Within optB88-vdW, vanadium replacing tin in berndtite (tin disulfide) in P-3m1, no. 164 (1 in every 9 substituted) is found to have a largest local magnetic moment (spin contribution) of 1.032 μ_B.
triclinic Ta2NbB4 in P1, no. 1 was studied in PET-MAD-S 1.6 (machine-learned potential), where its mixing energy relative to Ta3B4 and Nb3B4 in the Immm structure equals -2.017 meV per atom.
A (100)-oriented film of Ti6RuFe (thickness ≈ 11 Å, indexed as {110} in the underlying tetragonal cell, Mn substituted for the outermost Fe) was studied in hybrid DFT (HSE06), where its WF equals 4.27 eV.
NaIBr3 in P-1 was studied in DFT (PBEsol), where its a equals 6.125 Å, its lattice parameter b equals 7.497 Å and its cell length c equals 8.516 Å.
Within rev-vdW-DF2, a neutral Pt vacancy in TiPtS4 in P-3m1 (24-atom cell, from the pure elements) is found to have a formation enthalpy of 3.86 eV.
Within hybrid DFT (HSE06), the (110) surface of Gd3CuO6 in P-1 (5.9 Å film) is found to have a net magnetic moment μ of 2.10 μB/atom.
Within DFT (r2SCAN), monoclinic CuAlSTe(010) in Cc, no. 9 (slab thickness = 11.9 Å) is found to have a surface energy γ of 0.42 J/m^2.
Within DFT (r2SCAN), tetragonal FeCo4Al5(110) in P4/mmm, no. 123 (slab thickness = 6.0 Å) is found to have an electronic DOS in a window of about ±0.2 eV centered on the Fermi energy of 0.458 states/eV per atom, a spin polarization near EF of -10.84 % and a largest local magnetic moment (spin contribution) of 2.607 μ_B.
orthorhombic ordered PbS0.2Se0.4Te0.4(010) in Immm, no. 71 (slab thickness = 9.3 Å) was studied in DFT (PBEsol), where its surface energy γ equals 0.24 J/m^2.
Within hybrid DFT (HSE06), a neutral calcium monovacancy in tetragonal ordered Cs0.5Rb0.5CaBi in P4mm, no. 99 (relative to the pure elements, supercell of 24 atoms) (remark: doubtful: it includes the strain energy of another functional's geometry) is found to have a formation enthalpy of 3.63 eV.
Within vdW-DF2, Hf2ZrFe in Cmc21 is found to have an electronic DOS in a window of about ±0.4 eV centered on the Fermi energy of 1.221 states/eV per atom.
Within MACE-MPA-0 (machine-learned potential), tetragonal MoPt4 in I4/mmm, no. 139 is found to have a bulk modulus B0 of 254 GPa.